{"compound": "Bi2Ca5O2", "space_group": "Imma", "method": "r2SCAN", "shear modulus μ [GPa]": 31, "modulus of elasticity [GPa]": 77}
{"compound": "CsO12Pb5Sc", "space_group": "C2/m", "method": "r2SCAN+rVV10", "shear modulus μ [GPa]": 28, "modulus of elasticity [GPa]": 75}
{"compound": "Pt2SnTb", "space_group": "P63/mmc", "method": "r2SCAN", "shear modulus μ [GPa]": 53, "modulus of elasticity [GPa]": 142}
{"compound": "LaPdSb", "space_group": "P63mc", "method": "r2SCAN", "shear modulus μ [GPa]": 34, "modulus of elasticity [GPa]": 90}